{"formula": "Fe1 Ga2 Ni1 S5", "sg": "R3m, #160", "xc": "r²SCAN+rVV10", "calculated direct band gap [eV]": 0.67}
{"formula": "Bi1 Te3 Tl3", "sg": "R3c, #161", "xc": "r²SCAN+rVV10", "bulk modulus (K) [GPa]": 29, "shear modulus [GPa]": 13, "Young's modulus [GPa]": 33}